Calculated properties

gaseous TiCpCl (name: chloro(cyclopentadienyl)titanium) was studied in binary-encounter-Bethe (BEB) theory on Hartree-Fock orbitals with an ωB97M-V threshold (remark: not checked against measurements; Hartree-Fock's electronic state may differ from DFT's), where its σ_ion (total, electron impact, 8 eV) equals 0.0960 Å², its σ_ion (total, electron impact, 10 eV) equals 0.405 Å², its σ_ion (total, electron impact, 12 eV) equals 1.30 Å², its σ_ion (total, electron impact, 15 eV) equals 3.29 Å², its σ_ion (total, electron impact, 20 eV) equals 6.99 Å² and its σ_ion (total, electron impact, 30 eV) equals 12.2 Å². Within ωB97M-V//ωB97X-D3(BJ), the gas-phase silylation Pt(MeCp)(CH3)3 + Si2H6 → Pt(MeCp)(SiH3)(CH3)2 + SiH3CH3 is found to have a κ_Eck at 100 °C for the highest-lying TS of 1.1, a κ_Eck at 200 °C for the highest-lying TS of 1, a κ_Eck at 300 °C for the highest-lying TS of 1 and a κ_Eck at 400 °C for the highest-lying TS of 1. The reaction Hf(NMe2)4 → Hf(NMe2)3* + NMe2* (Hf(NMe2)4 = tetrakis(dimethylamido)hafnium) at a full inhibitor layer of (dimethylamino)dimethyl(octyl)silane (bound by SiMe2(nOct)(NMe2) → SiC12H28N* + ½ H2; 1.3 per nm²) on bare Cu(111) (1.48 nm² cell, gas at 10 Pa) was studied in transition-state theory on optB88-vdW//r²SCAN+rVV10 (remark: not checked against measurements; an unconfirmed saddle; the inhibitors move aside, over an unknown barrier; with estimated vibrations), where its log10 of the forward rate constant from the adsorbed state (s⁻¹) at 250 °C equals -3.9. Within r2SCAN, a struck Mo lattice atom in MoS2 (2H polytype, bonded to 6 S, 150-atom cell at 0 K, at r2SCAN+rVV10's lattice, kicked about 3° off the line of one of its bonds, towards that neighbour, 3° from pointing at a bonded neighbour, 130° from the c axis, on a line that passes 0.1 Å from the S atom 2.4 Å ahead, one trajectory after a recoil of 17.2 eV) (remark: not checked against measurements) is found to have a trajectory's peak potential energy above that of the defect-free crystal of 14.80 eV. Mo(C2H5)Br3 adsorbed on Mo(110) was studied in rev-vdW-DF2 (remark: some starts fell apart, so it may be short-lived), where its net charge of the adsorbed species by Bader analysis equals -1.38 e, its ΔΦ upon adsorption (1 adsorbate per 1.12 nm²) equals -0.80 eV and its ω_max of the adsorbate (harmonic) equals 3034 cm^-1. Within DD-RSH-CAM, Ru in an interstitial position in α-quartz GeO2 in P3121 (remark: a lower state may be missing; a further charge may be stable; this method missed its lab check) is found to have a minimum stable charge q_min of 0.00 e. Within r2SCAN, the 11 O atoms (those within 4 Å of the defect) at an O vacancy (charge 0; the missing O was bonded to 3 In; nearest metals In at 1.8 Å, In at 1.9 Å, In at 2.5 Å, In at 3.2 Å and Zn at 3.5 Å) in amorphous In-Ga-Zn oxide (In:Ga:Zn = 2:1:2) (remark: not checked against measurements; a learned potential made the glass) is found to have an average initial-state O 1s BE shift vs. the same atoms in the defect-free cell of 0.02 eV. Within rev-vdW-DF2, the band of the bend of NH bonded to three Ga (2 modes per cell) at the reacting site before the step H* + H* → H2(g) (at two bonded surface atoms (Ga-H and N-H)) on otherwise clean GaN(10-10) (supercell cross-section 1.3 nm²) (remark: not checked against measurements) is found to have an integrated IR absorption intensity per cell, polarised along the surface normal of 5.8 km/mol. Within r²SCAN+rVV10, the ligand transfer O* + Hacac → O-H* + acac*, which hands acac to a top Cu atom (originally bonded to 1 O) on clean Cu2O(111) (1.24 nm^2 surface supercell) is found to have a zero-point correction to the activation barrier from the adsorbed state of -0.12 eV, a zero-point energy correction to the transition-state energy, relative to the separated reactants of -0.12 eV, a ZPE correction to the adsorption energy before reaction of 0 eV and a ΔZPE of reaction (separated reactants → product) of -0.06 eV. Within r²SCAN + one-dimensional multiphonon theory with HSE06 coupling, interstitial Ta in monoclinic HfO2 in P21/c (net spin 0 μB at charge +1 and 1 μB at charge 0) (remark: from an extrapolated curve; near or past the s-wave limit, so it only shows fast capture; such values missed their lab check badly, and real capture can be far faster) is found to have a direct nonradiative multiphonon electron capture cross section at T = 300 K, initial charge state +1 of 6.2e-14 cm². AlNi in Pm-3m was studied in PBEsol + defect scattering theory (remark: not checked against measurements), where its Δρ_0 per at.% excess Ni, Ni_Al antisite-compensated, dilute limit equals 3.58 μΩ-cm and its Δρ_0 per at.% excess Al, Ni-vacancy-compensated, dilute limit equals 7.84 μΩ-cm. In substituted at the Ta position in non-crystalline TaN (site-averaged) was studied in r2SCAN (remark: a learned potential made the glass), where its Bader effective charge of In, positive for electron loss equals 0.98 e, its Bader volume of In equals 14.4 Å3, its on-site magnetic moment of In equals 0.0 μ_B and its shortest interatomic distance from In equals 2.16 angstrom. Bis(ethylcyclopentadienyl)ruthenium adsorbed on a full inhibitor layer of 2,2,6,6-tetramethyl-3,5-heptanedione (enol) (bound by Hthd + OH* → C11H19O2* + H2O; 1.4 per nm²), less one molecule per cell, on amorphous SiO2 with 4.1 OH per nm² (1.45 nm² cell) was studied in transition-state theory on HSE06-D3(BJ)//r²SCAN+rVV10 (remark: not checked against measurements; one patch of a glass that a learned potential made; the slab has a lower form; with estimated vibrations), where its Arrhenius activation energy of molecular desorption at 250 °C equals 0.97 eV, its 150 °C rate constant for desorption as the intact molecule, as log10(k/s⁻¹) equals 6.7, its 250 °C rate constant for desorption as the intact molecule, as log10(k/s⁻¹) equals 8.9 and its 350 °C rate constant for desorption as the intact molecule, as log10(k/s⁻¹) equals 10.4. Within optB88-vdW//r²SCAN+rVV10, the reaction Ge-H* + SiH4 → Ge-SiH3* + H2 on 2×1-reconstructed Ge(100) with both atoms of each dimer terminated by one H apiece (simulation cell cross-section 1.28 nm²) (remark: r2SCAN+rVV10 missed its lab check on barriers; other bonds change too) is found to have an activation barrier from the adsorbed state of 1.57 eV and a saddle-point energy relative to the isolated reactants of 1.31 eV. Within HSE06 on r²SCAN geometries, an In atom (bonded to 6 O; 2.71 Å from the defect) at interstitial H (charge +1; as a hydroxyl; nearest metals Zn at 2.4 Å, Zn at 2.4 Å, In at 2.7 Å, In at 2.7 Å and In at 2.7 Å) in low-density amorphous InGaZnO4 (5.24 g/cm³) (remark: such values missed their lab check, which had only other elements; a learned potential made the glass) is found to have a C_Q(¹¹⁵In) of -116 MHz. A gain peak (mostly the bend of OH bonded to two Al and Mo) in the infrared difference spectrum (after less before, reacting groups only, field normal to the surface, 20 cm-1 line width) of the step O-H* + MoOCl4 → O-MoOCl3* + HCl on hydroxylated α-Al2O3(0001), with 15.3 bridging OH per nm² (1.4 nm² cell) was studied in r²SCAN+rVV10 (remark: not checked against measurements; the product may have lower forms), where its increase in I_IR per cell, reported as one line of the same peak amplitude equals 16 km/mol. Within r²SCAN+rVV10//rev-vdW-DF2, C2H4 on Si-terminated hexagonal MoSi2(10-11) (remark: the same calculation in rev-vdW-DF2 missed its lab check) is found to have a surface binding energy of the adsorbate, E_b (negative if bound) of -1.69 eV and a ΔE_form (ref. CH4(g) and H2(g)) of 0.93 eV. Within HSE06, a near-interface Si_C defect in SiO2/4H-SiC(11-20) (3.7 Å inside the 4H-SiC as measured from interface 2, site with 4 bonds to Si) (remark: one site in one model; includes a wider rearrangement of the stack; not converged with the cell's size; its depth differs with its charge; this method missed its lab check; includes rebonding) is found to have a mass-weighted distortion ΔQ (+2/0) of 17.2 amu^½ Å. the reaction Ta(N(CH3)2)3* → Ta(N(CH3)2)2* + N(CH3)2* on N-terminated ε-TaN(10-11) was studied in r²SCAN+rVV10//rev-vdW-DF2 (remark: the same calculation in rev-vdW-DF2 missed its lab check), where its reaction barrier measured from the adsorbed reactant equals 0.64 eV. Within transition-state theory on HSE06-D3(BJ)//r²SCAN+rVV10, the reaction [C2F3O2]* + MoCl5 → Cl* + [C2F3O2]MoCl4 at a full inhibitor layer of CF3COOH (bound by CF3COOH + NH2* → C2O2F3* + NH3; 3.4 per nm²), less one molecule per cell, on amorphous Si3N4 with 4.3 NH2 and 4.3 NH per nm² (1.16 nm² cell, gas at 10 Pa) (remark: not checked against measurements; its edge-sharing tetrahedra may be unusually reactive; one patch of a glass that a learned potential made; the slab has a lower form; with estimated vibrations) is found to have a log10 of the forward rate constant from the adsorbed state (s⁻¹) at 400 °C of -7.0. N on O's site in amorphous In-Zn oxide (In:Zn = 1:1) (at an O site originally bonded to In at 2.10 Å, In at 2.14 Å, In at 2.17 Å, In at 2.18 Å, Fermi level at the conduction band minimum, against ½N2 and ½O2) was studied in HSE06 (relaxed in HSE06) (remark: a learned potential made the glass; not checked against measurements, and a related check on crystals missed; one site in one model), where its defect formation energy E^f[X^q] for q = +1 equals 5.03 eV, its defect formation energy E^f[X^q] for q = 0 equals 5.00 eV and its defect formation energy E^f[X^q] for q = -1 equals 4.03 eV. The reaction hexyne → C6H9* + H* (by C-H scission; hexyne = 3-hexyne) on bare C54-phase TiSi2(001) (simulation cell cross-section 1.57 nm²) was studied in optB88-vdW//r²SCAN+rVV10 (remark: r2SCAN+rVV10 missed its lab check on barriers; the slab has a lower form), where its saddle-point energy relative to the isolated reactants equals -2.09 eV. tungsten in place of indium plus added hydrogen close to where amorphous Al2O3 meets the (001) surface of bixbyite-phase In2O3 (0.9 Å away from interface 1, within the bixbyite In2O3) was studied in r2SCAN (remark: one site in one model; shallow levels aren't counted; the passivant doesn't stay bonded at the defect; its depth differs with its charge), where its energetically favoured charge state throughout the energy gap of In2O3 in the bixbyite structure equals 4 e. Within LDA, polar orthorhombic (Pca21) Hf0.5Zr0.5O2 with N on 1.56% of the anion sites and F on 1.56% of the anion sites (stress-free, one quasi-random Hf16Zr16O62NF cell, single domain, axis 1 the long one and 3 along the polarization as counted from fluorite) (remark: not checked against measurements) is found to have an elastic stiffness C11 of 418 GPa, an elastic stiffness C22 of 406 GPa, an elastic stiffness C33 of 395 GPa, an elastic stiffness C23 of 139 GPa, an elastic stiffness C13 of 133 GPa and an elastic stiffness C12 of 169 GPa. InGaZnO4 (R3m) with Al on 11.1% of the In sites (1.4×10²¹ cm⁻³) (crystal with Ga and Zn in separate layers, periodic array of neutral dopants, at the undoped r2SCAN lattice, site symmetry m) was studied in r2SCAN (remark: not checked against measurements; the cell's shape limits the site symmetry), where its ⟨d_NN⟩ around Al equals 1.990 angstrom, its distance from Al to its closest neighboring atom equals 1.980 angstrom, its longest Al nearest-neighbor bond length equals 2.008 angstrom, its off-centre displacement of aluminum equals 0.01 angstrom and its average first-nearest-neighbor (1NN) distance at the host site prior to substitution equals 2.188 angstrom. Within DLPNO-CCSD(T)/CBS//B3LYP-D4 plus ωB97M-V/SMD solvation, OH⁻-induced Si–Si bond breaking in SiH(OSiH3)(SiH3)–SiH3 in water (cluster model for native silicon oxide) (associative pathway, 3 additional explicit waters, etchant concentration 1 mol/L) (remark: this method missed its lab check; the change with temperature is unreliable; rough, as its top isn't a saddle) is found to have a log10 of the reaction rate per bond in 1/s from the Eyring equation at 80 °C with 1 M etchant of 5.1. Ga on Si's site next to Ga on Si's site in diamond cubic Si in Fd-3m (charge -1, spin 1/2, about D3d symmetry, nucleus: Si with 4 Si at 2.36 Å, 4.39 Å from the atom with the most spin, mean of 6 alike) was studied in r²SCAN on HSE06 geometries (remark: the isotropic part lacks core polarization), where its isotropic hyperfine interaction with the ²⁹Si nucleus equals 1.81 MHz and its anisotropic ²⁹Si hyperfine constant b (A∥ = a + 2b) equals -0.26 MHz. Within HISS, an O vacancy with added N near the interface of SiO2 on Si0.5Ge0.5(001) strained to Si (depth in Si0.5Ge0.5 = 0.3 Å, relative to interface 1) (remark: one site in one model; the same calculation in HSE06 missed its lab check) is found to have a Fermi level position above the Si0.5Ge0.5 VBM where the stable charge state changes between 0 and -1 of 0.01 eV. a freestanding (111)-oriented cubic Fm-3m ZrO2 thin film with a thickness of 5 cation layers (in-plane lattice relaxed, with areas as cut, bare, held to its symmetry) was studied in one-shot HSE06 on r²SCAN+rVV10 orbitals and geometries (remark: not checked against measurements; keeps its phase only while its symmetry is held; the k-mesh can miss a band edge), where its electron affinity measured from the bulk E_C to the mean of the two surface vacuum levels equals 2.87 eV. Within r2SCAN, ZB GaN containing 50% yttrium (cation basis) (zero external stress, random alloy modelled by one Ga24Y24N48 SQS) (remark: not checked against measurements) is found to have a total energy difference with respect to the wurtzite phase of 134.6 meV per formula unit. the gas-phase electron-impact dissociative ionization e + C2H5I → CH3CHI⁺ + H + 2e (parent molecule: iodoethane) was studied in PBE0-D3(BJ)//ωB97X-D3(BJ), where its 0 K thermochemical limit for the reaction equals 11.69 eV. interstitially incorporated Ru in amorphous InGaZnO4 (total charge +4, E_F halfway between the band edges, sample mean over cells with the metal at each cell's lowest-energy site) was studied in HSE06 on r²SCAN geometries (remark: not checked against measurements; a learned potential made the glass), where its insertion energy relative to an isolated Ru atom equals -7.35 eV.